Calculated properties

InAlGa2P3Sb in Pm was studied in HSE06 (remark: doubtful: it includes the strain energy of another functional's geometry), where its mixing energy relative to InAl3P3Sb and InGa3P3Sb in the R3m structure equals 4.427 meV/atom.